First-principles data

When a Zn atom (neighbours O at 1.91, 1.96, 2.01 and 2.01 Å; nearest metal In at 2.86 Å; 2.46 Å from the defect) at interstitial H (charge +1; as a hydroxyl; nearest metals Zn at 2.4 Å, Zn at 2.5 Å, Zn at 2.6 Å, In at 2.7 Å and Zn at 3.0 Å) in amorphous In-Zn oxide (In:Zn = 1:2) is calculated with r2SCAN ΔSCF (remark: not checked against measurements; a learned potential made the glass; without the cell's charged background, about 0.2 eV higher per unit of positive charge), the Zn 2p binding energy relative to the average for zinc in the defect-free film is 0.10 eV.

When the band of the antisymmetric Al-Cl stretch of Cl bonded to Al (mixed with the Al-O stretch of OH bonded to Al and Si; one mode per cell) at the reacting site after the step O-SiMe3* + AlCl3 → O-AlCl2* + SiMe3Cl (earlier: SiMe3(NMe2) binds at O-H and loses NMe2 as HNMe2) on α-cristobalite SiO2(101) surface with 4.9 single silanol groups per nm² (1.6 nm² surface cell) is calculated with rev-vdW-DF2 (remark: not checked against measurements; the product may have lower forms; less sure, as it couples to atoms that were held), the I_IR per cell (E ⊥ surface) is 0.2 km/mol.

When the reaction GaCl3(g) → GaCl2* + Cl* (dissociative adsorption; GaCl2 goes to the As atom and Cl to the In atom) at two bonded surface atoms (bare In and bare As) on bare InAs(110) (1.57 nm² supercell) is calculated with transition-state theory on HSE06-D3(BJ)//r2SCAN+rVV10 (remark: r2SCAN+rVV10 missed its lab check on barriers), the log₁₀ of the first-order rate constant for reaction from the adsorbed state, in s⁻¹, at 400 °C is 6.8, the log₁₀ of the first-order rate constant for reaction from the adsorbed state, in s⁻¹, at 550 °C is 7.9 and the log₁₀ of the first-order rate constant for reaction from the adsorbed state, in s⁻¹, at 700 °C is 8.7.

We ran RPBE//rev-vdW-DF2 on the elementary step CH2C(O)CHCHCHC* + * → CH2C(O)CCHCHC* + H* on Pt(111) (remark: not checked against measurements) and found that its energy of reaction with all species adsorbed separately is -0.03 eV.

When the recoil ejection of Br from the surface of monoclinic HfO2(-111), initially bare, with 0.8 HBr per nm² added (single trajectory, topmost Br bonded to 3 Hf atoms of the slab and given 5.594 eV of kinetic energy along the outward normal, 1.31 nm² supercell, T = 0 K) is calculated with r2SCAN molecular dynamics, the outward normal displacement of Br at t = 14.8 fs is 0.53 Å, the outward normal displacement of Br at t = 29.8 fs is 1.04 Å, the outward normal displacement of Br at t = 44.8 fs is 1.50 Å, the outward normal displacement of Br at t = 62.8 fs is 2.02 Å and the outward normal displacement of Br at t = 80.8 fs is 2.51 Å.

We ran optB86b-vdW on r2SCAN geometries on Pt migration by the vacancy mechanism in MoP in P-6m2 (on P's site, paired with a vacancy of P) (remark: the same calculation in r2SCAN missed its lab check) and found that its activation energy for diffusion with a frozen-in vacancy concentration is 1.56 eV.

We ran transition-state theory with Eckart tunneling on r2SCAN-D4//ωB97X-D3(BJ) on the gas-phase oxidative addition Pt(acac)2 + CH3CH2I → Pt(C2H5)(acac)2I (acac: acetylacetonate) (remark: the same calculation in ωB97M-V missed its lab check on rates; may be far slower at low pressure; backside and radical paths weren't searched) and found that its log₁₀ of the rate coefficient in cm³ molecule⁻¹ s⁻¹ at 100 °C in the high-pressure limit is -37.1, its log₁₀ of the rate coefficient in cm³ molecule⁻¹ s⁻¹ at 200 °C in the high-pressure limit is -32.3, its log₁₀ of the rate coefficient in cm³ molecule⁻¹ s⁻¹ at 300 °C in the high-pressure limit is -29.2 and its log₁₀ of the rate coefficient in cm³ molecule⁻¹ s⁻¹ at 400 °C in the high-pressure limit is -26.9.

When the silyl-transfer reaction RuOF4 + Si2Cl6 → RuO(SiCl3)F3 + SiCl3F in the gas phase is calculated with ωB97X-D3(BJ) (remark: a species has a lower, rearranged form), the Ru-Si bond length in the first product (bond formed by the reaction) is 2.41 Å, the BO_Mayer(Ru–Si) of the new bond in product 1 is 0.81 and the net atomic charge of Ru in the first product by Hirshfeld partitioning is 0.75 e.